{"compound": "MoWRhCo", "space_group": "Pmmm", "system": "superlattice with 2/2 periodicity", "method": "BEEF-vdW", "remark": "doubtful: differences from other cells or methods may come from unequal k-meshes, smearings or other settings", "average DOS within approximately ±0.4 eV of the Fermi level [states/eV per atom]": 0.766}